DFT results

When La2ScInO6 in P2_1/c is calculated with DFT-PBE, the effective mass of electrons is 0.59 m_0.
When CsCl-type caesium auride in Pm-3m is calculated with DFT-r2SCAN, the effective mass of electrons is 0.26 m_0.
We ran DFT-r2SCAN on HfMoO5 in I4mm (remark: doubtful) and found that its effective mass of electrons is 0.49 m_0.
When PbSrTi2O6 in Pmm2 (at the lattice parameters of PbSrHf2O6) is calculated with DFT-PBE (remark: doubtful), the effective mass of electrons is 0.98 m_0.
When Li4PCl in R-3m is calculated with DFT (LDA), the effective mass of electrons is 0.31 m_0.
We ran DFT-PBE on MgPb4SSe4 in I4mm (+2.4% biaxial strain in the (110) plane) and found that its effective mass of electrons is 0.34 m_0.
We ran optB88-vdW on HfPtS4 in P2/m (under uniaxial strain of +1.5% in the [100] direction) and found that its effective mass of electrons is 0.43 m_0.
When Ga8TeSe7 in P3m1 (biaxial ε∥ = -2.4%, (0001) plane) is calculated with r²SCAN+rVV10, the effective mass of electrons is 0.35 m_0.
When BaSrHf2O6 in P4/mmm (biaxial ε∥ = +2%, (100) plane) is calculated with DFT-PBEsol, the effective mass of electrons is 0.47 m_0.
We ran PBE+D3(BJ) on SnSeS in P1 (+1% biaxial strain in the (001) plane) and found that its effective mass of electrons is 0.32 m_0.
We ran DFT-PBE on HfSiC2 in P3m1 and found that its effective mass of electrons is 0.59 m_0.
We ran revPBE on InGa4YN6 in Cm and found that its effective mass of electrons is 0.15 m_0.
When YSc2InN4 in Cm (under uniaxial strain of +1.5% in the [100] direction) is calculated with DFT-PBE (remark: doubtful), the effective mass of electrons is 0.41 m_0.
We ran DFT-PBEsol on LiAuRe2O8 in I-4 and found that its effective mass of electrons is 0.72 m_0.
We ran DFT-PBE on TiSi2O6 in C222 (biaxial ε∥ = -0.75%, (001) plane) and found that its effective mass of electrons is 3.24 m_0.
When Zn4S3Te in Cm (at p = 6 GPa) is calculated with PBE+D3(BJ), the effective mass of electrons is 0.18 m_0.
When aluminium nitride (biaxial ε∥ = +1%, (10-10) plane) is calculated with MS2, the effective mass of electrons is 0.28 m_0.
We ran DFT-PBEsol on PbMg2SeTe2 in Imm2 (+2% uniaxial strain along [010]) (remark: doubtful) and found that its effective mass of electrons is 0.32 m_0.
We ran DFT-PBEsol on TaVNb2O10 in Cm (remark: doubtful) and found that its effective mass of electrons is 0.59 m_0.
When T1-phase NaNbO3 in Cmcm (-3% biaxial strain in the (001) plane) is calculated with DFT-PBEsol, the effective mass of electrons is 0.43 m_0.
We ran DFT-PBE on SnGe2N4 in Pm (under uniaxial strain of -2.25% in the [100] direction) and found that its effective mass of electrons is 0.18 m_0.
When Pb2HfTiO6 in R3m is calculated with DFT-PBE, the effective mass of electrons is 1.36 m_0.
We ran DFT-PBE on Hf2ZrTiS8 in I-4 (remark: doubtful) and found that its effective mass of electrons is 2.62 m_0.
When SnHfS4 in P3m1 (on the lattice of SnPtS4) is calculated with PBE+D3(BJ), the effective mass of electrons is 0.53 m_0.
When LaYAl2O6 in Imm2 is calculated with DFT (LDA), the effective mass of electrons is 0.81 m_0.
We ran DFT-PBEsol on Bi2GaTlO6 in P-6m2 and found that its effective mass of electrons is 3.29 m_0.
When hafnium germanate in P-4m2 is calculated with revPBE, the effective mass of electrons is 0.26 m_0.
We ran DFT-r2SCAN on YLuSc8Ga2N12 in C2/m and found that its effective mass of electrons is 0.29 m_0.
We ran DFT-PBEsol on MgGeO2 in P3m1 and found that its effective mass of electrons is 0.83 m_0.
We ran GFN1-xTB (tight binding) on W4S3Se5 in P3m1 (under uniaxial strain of +1.5% in the [0001] direction) and found that its effective mass of electrons is 0.77 m_0.
When HfTi3O8 in Pm (biaxial ε∥ = +2%, (001) plane) is calculated with GFN1-xTB (tight binding) (remark: doubtful: it relaxed to a cell whose proportions differ from the given one's by over 8%), the effective mass of electrons is 2.61 m_0.
We ran GLLB-SC on InGaAl2O6 in Cm and found that its effective mass of electrons is 0.36 m_0.